{"compound": "Si migration along the Σ9 (221)[1-10] symmetrical tilt grain boundary in fcc Al", "method": "r²SCAN", "remark": "this method missed its lab check", "energy penalty for substitutional occupancy by Si relative to its most stable state there [eV]": 0.00, "relative energy of the substitutional Si–vacancy pair on Al sites, referenced to the most stable Si state there [eV]": 0.43, "ΔE of the Si interstitial or interstitialcy vs. the most stable Si configuration there [eV]": 0.27}